[r2SCAN meta-GGA] missing Si atom close to the Si4O5N2/Si(001) heterointerface, 1.0 Å from interface 1 on the Si side (remark: one site in one model; shallow levels aren't counted): equilibrium trap charge state with EF at Ev of Si = 1 e, stable charge state at the Si CBM = 0.00 e
[TASK] near-interface V_O in a ZrO2/SiO2/Si(001) heterostructure, 0.8 Å inside a-SiO2, from interface 3, the second interface of SiO2 with ZrO2, site with 1 Si + 2 Zr neighbours (remark: one site in one model; shallow levels aren't counted; a nearby site is lower; a lower state of another sort isn't counted): equilibrium trap charge state with EF at Ev of Si = 2 e, stable charge state at the Si CBM = 0.00 e
[r2SCAN meta-GGA] an O vacancy with added H near the interface of HfO2/SiO2 on Si(001) (model 2), 0.0 Å into the Si from interface 1, the upper (001) face of Si against SiO2 (remark: one site in one model; shallow levels aren't counted): equilibrium trap charge state with EF at Ev of Si = 1 e, stable charge state at the Si CBM = -1 e